First-principles data

crystal	space group	theory	remark	formation energy [eV per atom]
rhombohedral SrMgZn₂ intermetallic	R3m	optB88-vdW	doubtful: it includes the strain energy of another functional's geometry	-0.19